Calculated properties

rock-salt TaC (Fm-3m), neutral O interstitial, 32-atom cell
functional: optB88-vdW
electronic density of states near the Fermi level (within about 0.4 eV): 0.299 states/eV per atom

RuMgBa₂O₆ (Fm3̄m), Os atom occupying a Ru lattice site, 1 out of 4
functional: HSE06
remark: not the ground state
electronic density of states near the Fermi level (within about 0.4 eV): 0.167 states/eV per atom
spin polarisation near the Fermi level: 95.80 %
total spin moment per cell: 8 μ_B
largest local magnetic moment (spin contribution): 1.627 μ_B

Ni₇CoSi₂Ge₂ (Pm)
functional: r2SCAN
electronic density of states near the Fermi level (within about 0.4 eV): 0.437 states/eV per atom

Al₂Fe₃Si (P3̄m1), Ru atom occupying a Fe lattice site (8-fold site), 1 out of 27
functional: AM05
electronic density of states near the Fermi level (within about 0.4 eV): 0.907 states/eV per atom
spin polarisation near the Fermi level: -29.16 %
total spin moment per cell: 8.807 μ_B
largest local magnetic moment (spin contribution): 0.448 μ_B

Mn5Si3-type pentatitanium trisilicide, Sn atom occupying a Si lattice site, 1 out of 12
functional: HSE06
electronic density of states near the Fermi level (within about 0.4 eV): 0.428 states/eV per atom

Ag₂PdY₃ (P3̄m1), Cd atom occupying a Pd lattice site, 1 out of 6
functional: optPBE-vdW
electronic density of states near the Fermi level (within about 0.4 eV): 0.738 states/eV per atom

TiScMgS₄ (Imma), neutral antisite Sc on the Mg sublattice, supercell of 28 atoms
functional: HSE06
electronic density of states near the Fermi level (within about 0.4 eV): 0.084 states/eV per atom
spin polarisation near the Fermi level: 82.46 %
total spin moment per cell: 5 μ_B
largest local magnetic moment (spin contribution): 1.088 μ_B

SnPtSc₂ (P2₁/m), neutral Sc vacancy defect (next to 4 Pt, 5 Sc and 3 Sn), supercell of 32 atoms
functional: PBEsol
electronic density of states near the Fermi level (within about 0.4 eV): 0.457 states/eV per atom

AuPdPt₂Ba₆ (R3), Mn atom occupying a Pt lattice site (site 1 of 2), 1 out of 6
functional: r2SCAN
electronic density of states near the Fermi level (within about 0.4 eV): 0.659 states/eV per atom
spin polarisation near the Fermi level: -4.08 %
total spin moment per cell: 4.088 μ_B
largest local magnetic moment (spin contribution): 4.408 μ_B

ZnIr₃W₂ (P4/mmm)
functional: HSE06
remark: doubtful
electronic density of states near the Fermi level (within about 0.4 eV): 0.332 states/eV per atom

IrHf₂ (Fd3̄m)
functional: r2SCAN
electronic density of states near the Fermi level (within about 0.4 eV): 0.784 states/eV per atom

PbCuYbSe₃ (Cmcm)
functional: SOGGA
electronic density of states near the Fermi level (within about 0.4 eV): 0.656 states/eV per atom